Crystal & Case & Theory & Remark & Thermochemical threshold energy at 0 K [eV] \\
\hline
gas-phase DEA pathway of MoCl$_{2}$(NH$_{2}$) with MoCl$_{2}$⁻ as the ionic fragment and NH$_{2}$ as the neutral fragment & - & PBE0-D3(BJ)//ωB97X-D3(BJ) & not checked against measurements & 1.22 \\
gas-phase DEA reaction WOI$_{2}$ + e⁻ → WI$_{2}$ + O⁻ & - & PBE0-D3(BJ)//ωB97X-D3(BJ) & not checked against measurements & 6.09 \\
polar dissociation of an isolated ZrCl$_{3}$(OCH$_{2}$CF$_{3}$) molecule to ZrCl$_{3}$⁺ and OCH$_{2}$CF$_{3}$⁻ by electron impact & - & B2GP-PLYP-D3(BJ)//ωB97X-D3(BJ) & not checked against measurements & 10.46 \\
gas-phase ion-pair formation e⁻ + Hf(OiPr) → Hf⁺ + OiPr⁻ + e⁻ & - & ωB97M-V//ωB97X-D3(BJ) & not checked against measurements; spin-contaminated; an atom's spin-orbit lowering may be too small & 9.98 \\
gas-phase dissociative electron attachment e⁻ + HfCp(OMe) → HfCp⁻ + OCH3 & - & PBE0-D3(BJ)//ωB97X-D3(BJ) & not checked against measurements & 4.61 \\
e + NiBr(NH$_{2}$) → NH$_{2}$ + NiBr+ + 2e (dissociative ionization, gas phase) & - & ωB97M-V//ωB97X-D3(BJ) & not checked against measurements; a ground state's spin is unsure & 11.96 \\
polar dissociation of an isolated AlF(NH$_{2}$)$_{2}$ molecule to AlF(NH$_{2}$)⁺ and NH$_{2}$⁻ by electron impact & - & r2SCAN-D4//ωB97X-D3(BJ) & not checked against measurements & 11.54 \\
formation of the HfOI⁺/I⁻ ion pair in electron collisions with free HfOI$_{2}$ molecules & - & B2GP-PLYP-D3(BJ)//ωB97X-D3(BJ) & not checked against measurements & 8.17 \\
gas-phase DEA pathway of WO$_{2}$(NH$_{2}$) with WO$_{2}$⁻ as the ionic fragment and NH$_{2}$ as the neutral fragment & - & PBE0-D3(BJ)//ωB97X-D3(BJ) & not checked against measurements & 2.56 \\
gas-phase dissociative ionization e⁻ + SnCl3(OEt) → SnCl2(OEt) + Cl⁺ + 2 e⁻ & - & r2SCAN-D4//ωB97X-D3(BJ) & not checked against measurements & 16.50 \\
the gas-phase dissociative ionization e⁻ + Si(OH) → Si + OH⁺ + 2 e⁻ & - & PBE0-D3(BJ)//ωB97X-D3(BJ) & not checked against measurements & 17.91 \\
e + RuF(CO)$_{2}$ → CO + RuF(CO)+ + 2e (dissociative ionization, gas phase) & - & ωB97M-V//ωB97X-D3(BJ) & not checked against measurements; unsure, as CCSD(T) disagrees; a ground state's spin is unsure & 10.63 \\
gas-phase dissociative ionization e⁻ + Al(CH2tBu)Cl2 → Al(CH2tBu)Cl⁺ + Cl + 2 e⁻ & - & PBE0-D3(BJ)//ωB97X-D3(BJ) & not checked against measurements & 11.36 \\
the gas-phase dissociative electron attachment e⁻ + MoO2Cl(OEt) → MoO2(OEt) + Cl⁻ & - & ωB97M-V//ωB97X-D3(BJ) & not checked against measurements & 0.62 \\
gas-phase DEA pathway of TaF$_{5}$(OH$_{2}$) with TaF$_{5}$⁻ as the ionic fragment and H$_{2}$O as the neutral fragment & - & B2GP-PLYP-D3(BJ)//ωB97X-D3(BJ) & not checked against measurements & -0.18 \\
gas-phase ion-pair formation e⁻ + In(dmae) → In⁺ + dmae⁻ + e⁻ & dmae: 2-dimethylaminoethoxo & r2SCAN-D4//ωB97X-D3(BJ) & not checked against measurements & 7.95 \\
electron-impact fragmentation of HfF$_{4}$(OH$_{2}$) gas into the anion HfF$_{4}$⁻ and the cation H$_{2}$O⁺ & - & ωB97M-V//ωB97X-D3(BJ) & not checked against measurements & 12.85 \\
the gas-phase dissociative electron attachment e⁻ + Au(PMe3) → Au⁻ + PMe3 & - & r2SCAN-D4//ωB97X-D3(BJ) & not checked against measurements & -0.53 \\
gas-phase ion-pair formation e⁻ + guan → (CH3)2NCNCH(CH3)2⁺ + NiPr⁻ + e⁻ & parent molecule: the neutral radical of the N,N'-diisopropyl-2-dimethylamidoguanidinato ligand & ωB97M-V//ωB97X-D3(BJ) & not checked against measurements & 8.41 \\
the gas-phase dissociative ionization e⁻ + GeH3(vinyl) → GeH3 + C2H3⁺ + 2 e⁻ & - & B2GP-PLYP-D3(BJ)//ωB97X-D3(BJ) & not checked against measurements & 12.24 \\
gas-phase DEA reaction CF$_{2}$ICF$_{2}$I + e⁻ → CF$_{2}$ICFI + F⁻ & parent molecule: tetrafluoro-1,2-diiodoethane & CCSD(T)//ωB97X-D3(BJ) & not checked against measurements & 1.45 \\
the gas-phase dissociative electron attachment e⁻ + SiMe2F(NHSiMe3) → SiMe2(NHSiMe3)⁻ + F & - & r2SCAN-D4//ωB97X-D3(BJ) & not checked against measurements & 5.94 \\
formation of the SiOCl⁺/Br⁻ ion pair in electron collisions with free SiOClBr molecules & - & r2SCAN-D4//ωB97X-D3(BJ) & not checked against measurements & 9.66 \\
the gas-phase dissociative ionization e⁻ + GeMe3(OSiMe3) → GeMe3⁺ + OSiMe3 + 2 e⁻ & - & r2SCAN-D4//ωB97X-D3(BJ) & not checked against measurements & 10.90 \\
gas-phase dissociative electron attachment e⁻ + SnMe2F → SnMe2 + F⁻ & - & B2GP-PLYP-D3(BJ)//ωB97X-D3(BJ) & not checked against measurements & 0.62 \\
gas-phase DEA reaction WO$_{2}$Cl$_{2}$ + e⁻ → WO$_{2}$Cl + Cl⁻ & - & CCSD(T)//ωB97X-D3(BJ) & not checked against measurements; some of this molecule's thresholds have a large triples correction & 1.04 \\
gas-phase dissociative electron attachment e⁻ + Zr(NH2)2(NMe2)2 → Zr(NH2)(NMe2)2 + NH2⁻ & - & PBE0-D3(BJ)//ωB97X-D3(BJ) & not checked against measurements & 3.55 \\
the gas-phase dissociative ionization e⁻ + RhCl(PF3) → Rh(PF3) + Cl⁺ + 2 e⁻ & - & B2GP-PLYP-D3(BJ)//ωB97X-D3(BJ) & not checked against measurements; a ground state's spin is unsure & 15.90 \\
the gas-phase ion-pair formation e⁻ + SiH3(dmp) → SiH2(dmp)⁺ + H⁻ + e⁻ & dmp: 3-dimethylaminopropyl & PBE0-D3(BJ)//ωB97X-D3(BJ) & not checked against measurements & 7.30 \\
the gas-phase ion-pair formation e⁻ + ZnF(NH2) → ZnF⁺ + NH2⁻ + e⁻ & - & PBE0-D3(BJ)//ωB97X-D3(BJ) & not checked against measurements & 12.35 \\
gas-phase DEA reaction ZrF$_{3}$Cl + e⁻ → ZrF$_{3}$ + Cl⁻ & - & ωB97M-V//ωB97X-D3(BJ) & not checked against measurements & 1.50 \\
gas-phase DEA reaction SbCl$_{2}$I + e⁻ → SbClI + Cl⁻ & - & CCSD(T)//ωB97X-D3(BJ) & not checked against measurements & -0.27 \\